formula  case  theory  remark  log10 of the per-collision reaction probability at 100 °C in the high-pressure limit  log10 of the per-collision reaction probability at 200 °C in the high-pressure limit  log10 of the per-collision reaction probability at 300 °C in the high-pressure limit  log10 of the per-collision reaction probability at 400 °C in the high-pressure limit
gas-phase insertion TaH3Cp2 + GeH2 → TaH2(GeH3)Cp2  -  transition-state theory with Eckart tunneling on ωB97M-V//ωB97X-D3(BJ)  this method missed its lab check on rates; in ωB97M-V at 300 °C it's limited by collisions, so only an upper bound; overstated, as the saddle lies below the reactants; may be far slower at low pressure  0.0  0.0  0.0  0.0
gas-phase protolysis Ru(CH3)Cp(CO)2 + HCOOH → Ru(HCOO)Cp(CO)2 + CH4  -  transition-state theory with Eckart tunneling on ωB97M-V//ωB97X-D3(BJ)  this method missed its lab check on rates; one step's saddle wasn't found in DFT  -19.8  -16.8  -14.7  -13.3
gas-phase protolysis NbH3Cp2 + HI → NbH2Cp2I + H2  -  transition-state theory with Eckart tunneling on ωB97M-V//ωB97X-D3(BJ)  this method missed its lab check on rates  -9.1  -7.8  -6.9  -6.3
the gas-phase ligand exchange RuCl4 + GeH4 → RuHCl3 + GeH3Cl  -  transition-state theory with Eckart tunneling on ωB97M-V//ωB97X-D3(BJ)  not checked against measurements; a ground state's spin is unsure; spin-contaminated  -13.2  -11.2  -9.8  -8.8
the gas-phase protolysis Co(Me-amd)2 + N2H4 → Co(Me-amd)(NH2NH) + HMe-amd  HMe-amd: N,N'-dimethylacetamidine, Me-amd: N,N'-dimethylacetamidinate  transition-state theory with Eckart tunneling on ωB97M-V//ωB97X-D3(BJ)  this method missed its lab check on rates; in ωB97M-V at 300 °C it's limited by the products' separation, so only an upper bound; a ground state's spin is unsure; overstated, as the saddle lies below the reactants  -8.8  -6.5  -4.9  -3.9
BH2CH3 + H2 → BH3 + CH4 (gas-phase protonolysis)  -  transition-state theory with Eckart tunneling on ωB97M-V//ωB97X-D3(BJ)  this method missed its lab check on rates  -14.2  -12.1  -10.8  -9.8
gas-phase ligand exchange between RhCl3 and BBr3 to form RhBrCl2 and BBr2Cl  -  transition-state theory with Eckart tunneling on ωB97M-V//ωB97X-D3(BJ)  not checked against measurements; in ωB97M-V at 300 °C it's limited by collisions, so only an upper bound; a ground state's spin is unsure; a lower saddle may exist; overstated, as the saddle lies below the reactants  0.0  0.0  0.0  -0.1
gas-phase protonolysis of CpRh(butadiene) by HCl, giving Rh(CH2CHCHCH2)Cl and CpH  -  transition-state theory with Eckart tunneling on ωB97M-V//ωB97X-D3(BJ)  this method missed its lab check on rates; part of the path wasn't followed, so the barrier may be higher  -18.6  -15.5  -13.5  -12.0